Ge2SSe, neutral V_Ge defect (next to 2 S and 1 Se) in a sheet, 36-atom host supercell, chemical potentials taken from the elemental phases
functional: PET-OMat-S (machine-learned potential)
remark: doubtful: it relaxed to a cell whose proportions differ from the given one's by over 8%
defect formation energy: 0.9 eV

niobium gallium carbide [P6_3/mmc, No. 194], (10-10) facet, slab thickness = 10.7 Å
functional: DFT (LDA)
average nearest-neighbour interatomic distance: 2.269 angstrom
distance between the top and bottom atomic planes of the slab: 9.412 angstrom
closest atom–atom distance: 2.087 angstrom

PbSiSe3 [R3m, No. 160], Ga_Pb defect, with 25% gallium
functional: DFT (LDA)
near-Fermi-level density of states (DOS, window half-width ≈ 0.4 eV): 0.151 states/eV per atom

Mg2SSe [P4/mmm, No. 123], (110) facet, slab thickness = 13.3 Å
functional: DFT (LDA)
calculated lowest direct bandgap: 2.089 eV

titanium monosilicide [Cmmm, No. 65], W_Ti defect, substitution level 1/16
functional: DFT-PBEsol
near-Fermi-level density of states (DOS, window half-width ≈ 0.4 eV): 0.601 states/eV per atom

BiSbTe3 [R3m, No. 160], freestanding sheet, 2-layer stack
functional: PBE+D3(BJ)
remark: doubtful
conduction band minimum below the vacuum level: 4.3 eV

SnSiGe2 [P-4m2], Ga substituting for Si, 12.5% Ga
functional: DFT-PBE
remark: doubtful
near-Fermi-level density of states (DOS, window half-width ≈ 0.4 eV): 0.127 states/eV per atom

WP2 [Cmc21]
functional: revPBE
remark: doubtful: it includes the strain energy of another functional's geometry
formation energy from the elements: -0.3 eV per atom

HZO [Pmmn, No. 59], (010) facet, slab thickness = 5.4 Å
functional: DFT (LDA)
conduction band minimum below the vacuum level: 2.8 eV

GaAl4Sb5 [R3m, No. 160]
functional: DFT-PBE
calculated largest E_g near the Fermi energy: 0.532 eV
calculated occupied-unoccupied gap: 0.532 eV
experiment: Al0.8Ga0.2Sb (alloy, F-43m): band gap = 1.49 eV (300 K, cast ingot, p-type 8.6e17 to 2.8e18 cm-3, optical)

CsKO [F-43m, No. 216], (110) facet, slab thickness = 9.3 Å
functional: DFT (LDA)
ionization energy: 2.5 eV

TaNbP2 [Imm2, No. 44], S_P defect (next to 4 Nb and 2 Ta), doped at 1 in 18, biaxially strained by +0.5% in the (010) plane (tetragonal {100})
functional: DFT-PBEsol
remark: doubtful: it includes the strain energy of another functional's geometry
ΔE_sub: -0.5 eV

2H-tungsten ditelluride [P6_3/mmc, No. 194], freestanding sheet, 4-layer stack
functional: rev-vdW-DF2
conduction band minimum below the vacuum level: 4.0 eV

Hg2ZnSSe2 [Cm], (010) surface, 6.3 Å film
functional: DFT-PBEsol
conduction band minimum below the vacuum level: 4.5 eV

stishovite (SiO2) [P42/mnm], P substituting for O, 1 in 16
functional: DFT-PBEsol
unit cell dimension a: 4.337 angstrom
c-axis lattice parameter: 2.735 angstrom
average distance from the impurity site to the 3 nearest atoms: 2.079 angstrom
ΔV/V (per-atom volumes): 8.888 %

BiSbSeTe2 [R3m], sheet, 2 layers
functional: PBE+D3(BJ)
remark: doubtful
ionization energy: 5.0 eV